Calculated properties

HfAl in Cmcm, randomly placed Hf vacancies, 6.2 per 100 lattice sites, or 12% of the Hf sites / LDA on PBEsol geometries / Fermi-level DOS per atom 0.67 states/(eV atom)